BiCu₂SbS₂Cl₄ (space group Amm2) by rev-vdW-DF2 -> E_form -0.7 eV atom⁻¹